| formula | symmetry | system | theory | remark | result |
|---|---|---|---|---|---|
| the gas-phase ion-pair formation e⁻ + Zr(NCO)4 → Zr(NCO)3⁺ + NCO⁻ + e⁻ | - | - | r2SCAN-D4//ωB97X-D3(BJ) | not checked against measurements | thermodynamic energy threshold E_thr at 0 K 8.90 eV |
| Cl adlayer on the mixed Si/Ti-terminated Ti₅Si₃(0001) surface | - | 1.44 nm² cell | optB88-vdW//rev-vdW-DF2 | not checked against measurements; its magnetic state may differ from rev-vdW-DF2's | average formation energy per adsorbate with respect to Cl₂ gas, 4.2 adsorbates/nm² -2.95 eV; average formation energy per adsorbate with respect to Cl₂ gas, 5.6 adsorbates/nm² -2.71 eV; average formation energy per adsorbate with respect to Cl₂ gas, 6.9 adsorbates/nm² -2.53 eV; average formation energy per adsorbate with respect to Cl₂ gas, 8.3 adsorbates/nm² -2.38 eV |
| alpha-Ga2O3 | R-3c | Hf on Ga's site, charge +1 | r²SCAN | - | Hf displacement from the ideal lattice site 0.02 Å |
| O-site vacancy in amorphous quaternary In–Ga–Zn–O, In:Ga:Zn = 1:1:4 | - | mean over sites | r²SCAN | a learned potential made the glass; not checked against measurements; the RPA puts such levels lower in energy; some of its traps are shallow in r2SCAN, and may ionise in a larger cell | (0/+2) transition level below the conduction band -0.23 eV; E_CBM − ε(+2/0), with any energy-lowering hop made in each charge state -0.35 eV; E_CBM − E(+2/0) with both charge states at the same site -0.05 eV |
| CO adsorbed on W(110) | - | 1.14 nm² cell | optB88-vdW//rev-vdW-DF2 | at best metastable in rev-vdW-DF2; a forced packing, past saturation | integral adsorption energy per adsorbate at 18.4 nm⁻² (negative if bound) -0.80 eV |
| Si(OSiH₃)₃-NHSiH₃ + HF₂⁻ reaction in water (Si–N cleavage, silicon oxynitride cluster model) | - | 3 further explicit waters, etchant at 1 mol/L, associative path | ωB97M-V/SMD//B3LYP-D4 | this method missed its lab check; ωB97M-V's Si-N barriers are far below those from measured etch rates | overall free-energy barrier ΔG‡ (25 °C, largest climb from the reactants or any earlier minimum) 45.3 kJ mol⁻¹; log10 of the reaction rate per bond in 1/s from the Eyring equation at 25 °C with 1 M etchant 4.9; log k_2 (Eyring, per bond, k_2 in M⁻¹ s⁻¹, 25 °C, infinite dilution) 4.9 |
| dipolar dissociation (DD) channel e⁻ + LaOCl → Cl⁻ + [LaO]⁺ + e⁻ (gas phase) | - | - | B2GP-PLYP-D3(BJ)//ωB97X-D3(BJ) | not checked against measurements | thermodynamic energy threshold E_thr at 0 K 6.68 eV |
| Ru(acac)3 adsorbed on amorphous Si3N4 with 4.3 NH2 and 4.3 NH per nm² | - | coverage 0.43 per nm², intact | RPBE-D3//r2SCAN+rVV10 | not checked against measurements; one small patch, and a learned potential made the glass; the surface is metastable, as it has a lower form | binding energy to the surface (negative if bound) -1.14 eV |
| zinc-blende GaAs | F-43m | interstitial Ti, in its lowest form at each charge | r²SCAN | - | relaxation volume in charge state +2 with the Fermi level at the valence band maximum 16.3 Å³; Ω_rel for q = +2 with E_F at the conduction-band minimum 51.8 Å³; change in formation energy per unit tensile biaxial strain in the (001) plane for charge state +2 with the Fermi level at the valence band maximum -85 meV/%; strain derivative of the defect formation energy for uniaxial stress along [110] (tensile strain positive), charge state +2, E_F at the VBM, minimum over defect orientations -45 meV/%; strain coefficient of the formation energy (tension positive) for uniaxial loading along [110] with free lateral relaxation, most positive over orientations, charge +2, Fermi level at E_V -38 meV/% |
| clean NiAl(110) slab | - | surface Ni atom (bonded to H, 6 Al and 4 Ni, and to Si of the adsorbate; 0.1 Å above the adsorbate-free surface's top heavy atom; one of 2 alike) beside intact adsorbed SiH2Cl2, coverage 1.08 per nm² | r2SCAN+rVV10 | partly dissociated, with a bond stretched by over 18% | Ni–H bond length 1.53 Å; smallest bond length d(Ni–Al) 2.51 Å; d_max(Ni–Al) 2.57 Å; shortest Ni–Ni bond 2.79 Å; d_max(Ni–Ni) 2.96 Å; bond length between surface Ni and adsorbate Si 2.25 Å |
| HfO2 | Pca21 | Al on Hf's site next to a vacancy of O, in its lowest form at each charge | HSE | the supercell may bias an open shell's anisotropy; not checked against measurements | minimum principal component of the elastic dipole tensor for q = 0 (positive = expansive) -16.9 eV; middle principal value of the elastic dipole tensor P_ij at q = 0 (positive = expands the crystal) -11.0 eV; largest eigenvalue of the defect force-dipole tensor at charge 0 (positive when the defect expands the lattice) -1.4 eV |
| hydroxylated α-quartz SiO₂(0001) (9.7 geminal OH/nm²) | - | C atom (in C12H33HfN4; bonded to 2 H, N and C; C-N 1.48 Å, C-C 1.51 Å) of reacted Hf(NEtMe)4 (turned into C12H33HfN4 (with H from the slab, on O)), coverage 0.70 per nm² | r2SCAN ΔSCF on r2SCAN+rVV10 geometries | its lab check passed, but had no case like this; other products may be lower | C 1s BE (vs. E_vac of the adsorbate-free surface, one-point calibration to experiment) 291.55 eV |
| acetic acid adsorbed on bare α-MoO3(010) | - | coverage 0.77 per nm², intact | RPBE-D3//r2SCAN+rVV10 | - | binding energy to the surface (negative if bound) -0.35 eV |
| freestanding (001)-oriented ZrO₂ thin film 6 cation layers thick, cut from the ferroelectric orthorhombic Pca2_1 phase | - | polar axis c, with 1 HF taken up on each face per 27 Å² cell, faces named by its polarization as cut | r2SCAN+rVV10 | not checked against measurements; the film left that phase as it relaxed, and what it became depends on the search | mean metal–OH distance for OH bonded to 2 metal atoms at the negative polar face 2.19 Å; average Bader charge q_B of OH bridging 2 cations on the negatively polarised face -0.69 e |
| interstitial H in amorphous In-W oxide (In:W = 14:1) | - | 156-atom sample no. 1 | HISS | a learned potential made the glass; not checked against measurements | (+1/-1) transition level below the conduction band minimum (most stable site for each charge state, hydride only for charge -1) -1.13 eV; energy of the conduction band minimum relative to the (+1/-1) transition level, between each charge state's most favourable site -0.71 eV |
| O-precovered Ru(0001) (0.25 ML, hcp sites, 2×2) | - | C atom (in CH3; bonded to 3 H, and to Ru of the surface) of the adsorbed product of the step Pt(MeCp)Me3 → Pt(MeCp)Me2* + Me*, coverage 0.99 per nm² | r2SCAN+rVV10 | the product may have lower forms | C–H bond length 1.09 Å; interatomic distance of the C-Ru bond (adsorbate to substrate) 2.13 Å; perpendicular height above the outermost heavy atom of the adsorbate-free substrate 0.9 Å |